[r2SCAN] AgCuS (Cmcm) (remark: without LO-TO splitting): highest zone-center phonon frequency = 304 cm⁻¹
[MACE-MPA-0 (machine-learned potential)] Sr2ScNbO6 (C2/m, #12) (remark: without LO-TO splitting): highest zone-center phonon frequency = 763 cm⁻¹